Simulation summary

ZnPt5Co4 (P4/mmm) was studied in r2SCAN meta-GGA, where its volume per atom equals 13.5 A^3/atom. Within r2SCAN meta-GGA, sulfur substituting for oxygen (SO) in Sn3La5O (Fmmm) (sublattice concentration 1/4) is found to have a unit-cell edge length a of 12.29 Å, a length of lattice vector b of 12.28 Å, a c lattice constant of 14.88 Å, an average of the 4 shortest interatomic distances from the doping site of 2.690 Å and a ΔV/V (per-atom volumes) of 1.234 %. Nb2TaGe2 (P4/mbm) was studied in r2SCAN meta-GGA (remark: doubtful: two programs disagree under PBEsol), where its extinction coefficient at 589 nm equals 3.281. Within HSE06+D3(BJ), a two-dimensional structure of SnVZrSe6 (Cm) (2L) (remark: doubtful: the cells may be in different spin or electronic states, so their differences needn't come from the stated change) is found to have a DOS near EF (about ±0.2 eV) of 0.156 states/eV per atom and a spin polarization around the Fermi energy of 43.79 %. GaCu2LaGe (P4/nmm) was studied in r2SCAN+SOC (remark: doubtful: it includes the strain energy of another functional's geometry), where its formation energy equals -0.57 eV atom⁻¹. ordered Sn0.125Si0.875C (Fmm2) was studied in HSE06 hybrid DFT, where its theoretical largest gap near EF equals 2.161 eV and its theoretical gap between the highest occupied and lowest unoccupied levels equals 2.161 eV. Lanthanum substituting for strontium (LaSr) in melilite-type strontium magnesium disilicate (sublattice concentration 1/8) was studied in HSE06 hybrid DFT (remark: doubtful: it includes the strain energy of another functional's geometry), where its substitution energy E_sub equals 1.62 eV. Within GGA-PBEsol, aluminum substituting for boron (AlB) in a sheet of AgBSe2 (sublattice concentration 1/8) is found to have an ionization energy of 5.47 eV. A two-dimensional structure of B7N4P3 (Cm) (1 monolayer) was studied in r2SCAN meta-GGA, where its electron affinity (EA) equals 2.86 eV. MoTi3Hf2Si4 (Pm) was studied in r2SCAN meta-GGA, where its DOS near EF (about ±0.4 eV) equals 0.479 states/eV per atom and its mixing energy relative to Hf5MoSi4 and Ti5MoSi4 in the P4/m structure equals 34.96 meV/atom. A neutral missing oxygen atom (VO) (next to 1 Mg, 2 Rh and 1 Zn) in Zn2Rh3MgO8 (R-3m) (vs. pure elements, 28 atoms/cell) was studied in GGA-PBEsol, where its formation enthalpy equals 3.62 eV. Zinc substituting for silver (ZnAg) in Ag3Ca3As2Sb (P31m) (sublattice concentration 1/18) was studied in r2SCAN meta-GGA, where its unit-cell edge length a equals 7.325 Å, its c lattice constant equals 4.355 Å, its average of the 12 shortest interatomic distances from the doping site equals 3.174 Å and its ΔV/V (per-atom volumes) equals 0.070 %. Within MS2, the (100) facet of SbTeSe (C2/m) (film thickness 12.5 Å) (remark: doubtful: it includes the strain energy of another functional's geometry) is found to have a surface formation energy of 0.21 J/m2. Cu substituting for V in B2 VRu (Pm-3m) (25% Cu) was studied in optB88-vdW, where its DOS near EF (about ±0.4 eV) equals 1.044 states/eV per atom. Within GGA-PBEsol, CdMgBaPAs (Cmc2_1) is found to have a CBM effective mass of 0.42 m0. Within r2SCAN+D3(BJ), Si substituting for W in 2H-WS2 (P63/mmc) (1 in 8) is found to have a unit-cell edge length a of 3.195 Å, a c lattice constant of 12.26 Å, an average of the 6 shortest interatomic distances from the doping site of 2.336 Å and a ΔV/V (per-atom volumes) of 0.507 %. GaAl3Pd10Mg2 (Amm2) was studied in r2SCAN meta-GGA, where its theoretical VBM–CBM gap equals 0.00 eV. Within r2SCAN+rVV10, sulfur substituting for tellurium (STe) (3-fold site) in FeRuTe4 (P2/m) (sublattice concentration 1/16) is found to have a theoretical largest gap near EF of 0.355 eV and a theoretical gap between the highest occupied and lowest unoccupied levels of 0.355 eV. Zinc substituting for iridium (ZnIr) in IrGe4 (P3_121) (sublattice concentration 1/6) was studied in r2SCAN meta-GGA, where its DOS near EF (about ±0.4 eV) equals 0.261 states/eV per atom. Within GGA-PBEsol, Zr2HfSiO8 (I-4) is found to have a theoretical VBM–CBM gap of 4.15 eV. A two-dimensional structure of Zr4S5SeTe2 (Pm) (1 monolayer) was studied in DFT-LDA, where its DOS near EF (about ±0.2 eV) equals 0.172 states/eV per atom. Within DFT-LDA, P substituting for Se (6-fold site) in a sheet of Bi2Se2Te (1 in 14) (remark: doubtful) is found to have a vacuum work function of 5.58 eV. Within r2SCAN meta-GGA, zirconium substituting for yttrium (ZrY) in YHOS (P2_1/m) (sublattice concentration 1/8) is found to have a net spin magnetic moment per cell of 1 Bohr magnetons and a maximum site-projected spin moment of 0.451 Bohr magnetons. The (001) surface of CaPdIn2 (Cmcm) (15.5 Å film) was studied in HSE03, where its DOS near EF (about ±0.2 eV) equals 0.492 states/eV per atom. Within optB88-vdW, AgRhSr4 (C2/c) is found to have a DOS near EF (about ±0.4 eV) of 0.579 states/eV per atom. Ruthenium substituting for hafnium (RuHf) in scheelite hafnium germanate (25% Ru substitution) was studied in SCAN, where its theoretical largest gap near EF equals 0.677 eV and its theoretical gap between the highest occupied and lowest unoccupied levels equals 0.677 eV. The (100) facet of In2ZnAg4 (C2/m) (film thickness 11.9 Å) was studied in r2SCAN meta-GGA, where its vacuum work function equals 3.95 eV. Within HSE06 hybrid DFT, Heusler CuNi2Sb is found to have a DOS near EF (about ±0.4 eV) of 0.332 states/eV per atom. Within HSE06 hybrid DFT, the (10-10) facet of Zn3Sc4Si (R-3m) (film thickness 6.7 Å) is found to have a vacuum work function of 3.53 eV. Within r2SCAN+rVV10, a neutral missing yttrium atom (VY) in Fe2YO4 (C2/m) (28-atom supercell) (remark: doubtful: the moment doesn't fit the electron count, so bands are partly filled on this k-mesh) is found to have a net spin magnetic moment per cell of 0.587 Bohr magnetons and a maximum site-projected spin moment of 3.738 Bohr magnetons. Within HSE06+BSE, BiLaO4 (C2/c) (remark: doubtful) is found to have a binding energy of the first direct exciton of 0.416 eV. Ag2PtRh2Pd (C2/m) was studied in HSE06 hybrid DFT, where its theoretical VBM–CBM gap equals 0.00 eV.